Formula; Space group; Case; Method; Remark; Result
zirconium trialuminide; I4/mmm, No. 139; freestanding 1.27-nm-thick (110)-oriented thin film, D023 structure, 9 atomic layers, both faces Al-terminated; r2SCAN; not checked against measurements; "excess energy with respect to bulk at 0 K with metallic aluminum as the reference for surplus atoms 0.217 eV per atom; surface energy per nominal area at 0 K (excess atoms referenced to Al metal) 1.29 J m-2"
simulation model 2 of a non-crystalline SiO₂ layer over non-crystalline InGaZnO₄; -; "Zn atom (bonded to 3 O at 1.93 to 2.09 Å and 1 N at 1.95 Å; bonded to the added N; 1.4 Å into the amorphous InGaZnO4 from the interface) at an O vacancy with added N (charge -1; 2.2 Å into the amorphous InGaZnO4 from the interface) in a stack"; HSE06 ΔSCF; "atoms' shifts narrowly missed their lab check; one small model of the interface; includes a wider rearrangement of the stack"; Zn 2p binding energy shift relative to the average inside the defect-free amorphous InGaZnO₄ -0.20 eV
m-hafnium(IV) oxide; -; Sc–H defect pair (Sc_Hf–Hᵢ), charge 0; r2SCAN; -; "Bader charge on a single O atom at 1.3 Å from the defect centre -1.36 e; Bader charge on a single O atom at 1.6 Å from the defect centre -1.31 e; Bader charge on a single O atom at 2.2 Å from the defect centre -1.29 e; Bader charge on a single O atom at 2.5 Å from the defect centre -1.35 e; Bader charge on a single O atom at 2.8 Å from the defect centre -1.35 e; Bader charge on a single Hf atom at 2.9 Å from the defect centre 2.65 e"
rutile TiO2; P42/mnm; Os on Ti's site, charge +1, spin 3/2, about D2h symmetry, nucleus: Os with 6 O at 1.94 to 1.96 Å, part of the defect and with the most spin; DD-PBE0 on HSE06 geometries; -; Voronoi spin population of the atom 1.928 electrons
Hf(CH₃O)Cl₃ + CH₃OH → Hf(CH₃O)₂Cl₂ + HCl (gas-phase protonolysis); -; -; transition-state theory with Eckart tunneling on r2SCAN-D4//ωB97X-D3(BJ); the same calculation in ωB97M-V missed its lab check on rates; "log₁₀[k∞(100 °C)/(cm³ molec⁻¹ s⁻¹)] -14.2; log₁₀[k∞(200 °C)/(cm³ molec⁻¹ s⁻¹)] -14.2; log₁₀[k∞(300 °C)/(cm³ molec⁻¹ s⁻¹)] -14.1; log₁₀[k∞(400 °C)/(cm³ molec⁻¹ s⁻¹)] -14.1"
S on N's site with added H near the interface of SiO2 on the polar faces of GaN; -; 3.9 Å into the GaN from interface 1, the Ga face, (0001), of GaN against SiO2; r2SCAN; "one site in one model; this method missed its lab check"; "N–H bond length in charge state +2 1.014 Å; harmonic N-H stretching-mode wavenumber (q = +2) 3481 cm^-1; anharmonic N-H stretch wavenumber, charge state +2 3320 cm^-1; harmonic ω(N-D) at charge state +2 2544 cm^-1; anharmonic N-D stretch wavenumber at charge state +2 2457 cm^-1"
4H-carborundum; P6₃mc, No. 186; P–O defect pair (P_C–Oᵢ), 4H polytype, charge 0, spin 1/2, on the quasi-cubic site of C, about C1 symmetry, nucleus: P with 1 O at 1.56 Å and 3 Si at 2.11 to 2.14 Å, part of the defect, 2.91 Å from the atom with the most spin; DD-PBE0 on HSE06 geometries; "this charge is never the stable one; probably depends on the cell's size; sensitive to the k-mesh; the isotropic part lacks core polarization"; "isotropic hfcc a(³¹P) 126 MHz; b(³¹P) (A∥ = a + 2b) 17.4 MHz"
amorphous In-Ga-Zn oxide (In:Ga:Zn = 1:2:1); -; O atom (neighbours Ga at 1.81 Å (which has 4 O), Ga at 1.86 Å (4 O)), defect-free, quenched sample 8, 1 eV broadening, energy scale calibrated to ZnO's measured peak; r2SCAN with a full core hole; "such values missed their lab check; a learned potential made the glass"; "rising-edge energy at 0.25 Mb in the O K-edge absorption spectrum 531.96 eV; O K-edge XAS centroid (528–548 eV) 538.57 eV; X-ray absorption peak energy Ep (O K edge, 1st of 4 peaks) 535.1 eV; O K-edge NEXAFS peak energy (2nd peak out of 4) 537.0 eV; hν at O K-edge XAS peak 3 of 4 538.6 eV; O K-edge NEXAFS peak position (4th of 4) 546.2 eV"
Ta₃N₅ glass; -; one He atom, at one cell's bottleneck, in a ring of 5 Ta and 5 N atoms, centred 1.91 Å from the nearest atom of the undisturbed glass, closest contact He to Ta 2.10 Å; r2SCAN+rVV10; "not checked against measurements; a learned potential made the glass; bonds of the glass change"; "permeation barrier (highest point on the lowest-barrier path through the glass, relative to the free gas) 1.59 eV; migration energy Em (deepest site to the peak of the lowest-barrier path across the glass) 1.60 eV; zero-point energy (ZPE) correction to the energy barrier for permeation 0.07 eV"
Ru(acac)2(CO)2 adsorbed on Ru(0001) precovered with 23.9 B per nm²; -; 1.59 nm² cell, acac: acetylacetonate; rev-vdW-DF2; "the surface itself rearranges; the search may have missed a lower arrangement of the layer"; "shortest O–B bond length between adsorbate and surface 1.44 Å; shortest C–B bond length between adsorbate and surface 1.56 Å; r_max(C–C), adsorbate-internal bonds 1.51 Å; r_max(Ru–O), adsorbate-internal bonds 2.23 Å; r_max(C–O), adsorbate-internal bonds 1.38 Å; r_max(Ru–C), adsorbate-internal bonds 1.93 Å"
reaction AlH2(N(CH3)3)* → AlH2* + N(CH3)3* on Al/Cu-terminated η2-CuAl(001) (axes b < c < a); -; -; optB88-vdW//rev-vdW-DF2; the same calculation in rev-vdW-DF2 missed its lab check; activation barrier relative to the adsorbed reactant 0.81 eV
gas-phase abstraction Rh(EtCp)(CO)2 + O → Rh(cyclo[C(CH2CH2)CHCHCHCH])(CO)2 + OH; -; -; PBE0-D3(BJ)//ωB97X-D3(BJ); the same calculation in ωB97M-V missed its lab check on transition metals' reaction enthalpies; ΔH_rxn at 298 K -13.7 kJ mol⁻¹
gas-phase WO(CH₃)F₃ + Al(CH₃)₃ ligand-exchange product complex before dissociation into WO(CH₃)₂F₂ and Al(CH₃)₂F; -; singlet; ωB97X-V; -; "length of the additional F-Al bond between the two reactants 1.83 Å; Mayer bond index of the additional F–Al bond joining the two reactants 0.59; Hirshfeld charge of the first reactant fragment -0.07 e"
amorphous In-Ga oxide (In:Ga = 1:5); -; "O atom (bonded to 3 Ga; 3.82 Å from the defect) at interstitial H (charge +1; as a hydroxyl; nearest metals Ga at 2.3 Å, Ga at 2.5 Å, Ga at 2.7 Å, In at 2.9 Å and In at 3.1 Å)"; r2SCAN; "not checked against measurements; a learned potential made the glass; without the cell's charged background, about 0.2 eV higher per unit of positive charge; with the core hole its sign may differ"; "O 1s XPS binding energy shift (initial-state approximation) referenced to the mean of all O sites in the defect-free film 0.08 eV; initial-state contribution to the O 1s binding energy shift, referenced to the same atom with no defect present 0.63 eV"
clean Rh(111) surface after uptake of 12.1 F atoms/nm²; -; 0.75 nm² cell; r2SCAN+rVV10; "a rebuilt layer, which a real surface needn't reach; r2SCAN+rVV10's magnetism here may be an artefact; this method missed its lab check on level shifts"; "vacuum level relative to the Fermi level 6.75 eV; modification-induced work function change, ΔΦ 1.51 eV"
2H-aluminium nitride; -; Hf–Zr defect pair (Hf_Al–Zr_Al), in its lowest form at each charge; HSE06; not checked against measurements; "hydrostatic strain-induced shift in formation energy for charge state q = +1 at ΔV/V = -1.5%, with EF at the valence band maximum 358 meV; hydrostatic strain-induced shift in formation energy for charge state q = +1 at ΔV/V = +1.5%, with EF at the valence band maximum -345 meV; formation enthalpy change of the defect in charge state +1 with -2% equibiaxial strain in the (001) plane, Fermi energy at the valence-band edge 594 meV; formation enthalpy change of the defect in charge state +1 with +2% equibiaxial strain in the (001) plane, Fermi energy at the valence-band edge -646 meV; ΔE_form (-1% strain, uniaxial stress ∥ [100], q = +1, EF at VBM, most stable orientation) 79 meV; ΔE_form (+1% strain, uniaxial stress ∥ [100], q = +1, EF at VBM, most stable orientation) -127 meV"
gaseous Ir(CO)(CNMe); -; name: carbonyl(methyl isocyanide)iridium; binary-encounter-Bethe (BEB) theory on G0W0 levels//ωB97X-D3(BJ); not checked against measurements; "total electron impact ionisation cross-section at 50 eV 17.5 Å²; total electron impact ionisation cross-section at 70 eV 18.3 Å²; total electron impact ionisation cross-section at 100 eV 17.8 Å²; total electron impact ionisation cross-section at 200 eV 14.2 Å²; total electron impact ionisation cross-section at 500 eV 8.46 Å²; total electron impact ionisation cross-section at 1000 eV 5.15 Å²"
theta-aluminum(III) oxide; -; Ga–vacancy defect pair (Ga_Al–V_O), charge -1, spin 1/2, on the Al site with 4 O at a mean 1.77 Å and the O site with 3 Al at a mean 1.79 Å, about C1 symmetry, nucleus: Ga with 3 O at 1.91 to 1.99 Å and 1 Al at 2.42 Å, part of the defect, 3.11 Å from the atom with the most spin; DD-PBE0 on HSE06 geometries; -; "⁶⁹Ga quadrupolar coupling constant CQ -49.9 MHz; Voronoi spin population of the atom 0.165 electrons"
non-crystalline In–Ga–Zn oxide with [In]:[Ga]:[Zn] = 3:2:1; -; "O atom (bonded to 4 In; 3.61 Å from the defect) at interstitial H (charge -1; as a hydroxyl; nearest metals Ga at 2.5 Å, In at 2.6 Å, Zn at 2.6 Å, Zn at 3.0 Å and In at 3.1 Å)"; r2SCAN; "such values missed their lab check; a learned potential made the glass; it may ionize in a larger cell; metals trap two of the electrons, and in HSE06 such forms are almost never as stable as charge +1; includes a lasting rearrangement of the glass"; "¹⁷O C_Q -1.36 MHz; EFG tensor asymmetry 0.38"
hydroxylated w-ZnO(0001) with a bridging OH coverage of 5.6 nm⁻²; -; "surface O atom (bonded to 2 H and Zn; donating an H bond to O; 0.6 Å above the adsorbate-free surface's top heavy atom) beside intact adsorbed CO2, coverage 0.92 per nm²"; PBEsol ΔSCF on r2SCAN+rVV10 geometries; "the slab has an unscreened polarization field; the slab's own field lowers the top's lines by roughly 0.2 eV against the substrate's; a bond of the surface opens"; "binding energy Eb of the oxygen 1s level with respect to the vacuum level of the surface without adsorbates (calibrated to one measured line) 536.44 eV; EB(O 1s) − EB(substrate O 1s) 2.92 eV"
F segregant at the N-terminated Ru(0001)/TiN(111) coincidence interface; -; one solute atom per 1.01 nm², matched at 16:13 surface cells, rotated by 13.9°, TiN strained by 0.3% and 0.3%; RPBE; "the same calculation in r2SCAN missed its lab check; an idealized interface, with no sites tried inside the TiN"; Rice-Wang change in cleavage work per impurity atom (negative when embrittling), impurity left on the TiN side of the cleaved interface -3.63 eV
bilayer of MoSSe (Se-Mo-S from the bottom) on MoSSe (S-Mo-Se from the bottom) midway between AbA BcB and AbA CaC stacking; -; at -4% biaxial strain, sites lettered from the bottom, anions in capitals; rev-vdW-DF2; "not checked against measurements; sensitive to the choice of valence shells"; "stacking energy relative to AbA BcB 12.30 meV per unit cell; interlayer distance between facing atomic planes 3.379 Å"
germanium(II) telluride; R3m, No. 160; polar rhombohedral structure, in shear on (01-1-1) along [10-11], other stresses relaxed; PBEsol; -; "shear force per unit deformed area at 0.7% shear strain 0.24 GPa; shear force per unit deformed area at 1.4% shear strain 0.35 GPa"
Ga₂O₃ in the amorphous phase; -; "O atom (bonded to 3 Ga; 3.31 Å from the defect) at an O vacancy holding one H (charge +1; as H on metal; the missing O was bonded to 3 Ga; nearest metals Ga at 1.9 Å, Ga at 2.0 Å, Ga at 2.4 Å, Ga at 2.8 Å and Ga at 3.6 Å)"; LAK on r2SCAN geometries; "such values missed their lab check; a learned potential made the glass"; ¹⁷O C_Q 6.08 MHz